| crystal | case | functional | remark | ¹¹⁵In C_Q [MHz] |
|---|---|---|---|---|
| non-crystalline InGaZnO4 | In atom (bonded to 5 O; 3.40 Å from the defect) at an O vacancy (charge 0; the missing O was bonded to 1 In, 1 Ga and 1 Zn; nearest metals Ga at 1.7 Å, Zn at 1.8 Å, In at 2.4 Å, Zn at 3.2 Å and In at 3.4 Å) | HSE06 on r2SCAN geometries | such values missed their lab check, which had only other elements; a learned potential made the glass | 273 |
| amorphous In2O3 | In atom (bonded to 6 O at 2.10 to 2.35 Å), defect-free, quenched sample 2 | r2SCAN with semicore states | such values missed their lab check, which had only other elements; a learned potential made the glass | -259 |